Task: estimate the r²SCAN result for a Ga atom (bonded to 4 O at 1.80 to 1.87 Å) in amorphous InGaZnO4 of low density (5.24 g/cm³) (defect-free, quenched sample 3) (remark: such values missed their lab check; a learned potential made the glass).
Answer: quadrupole coupling C_Q of ⁷¹Ga -15.4 MHz and field-gradient asymmetry η 0.89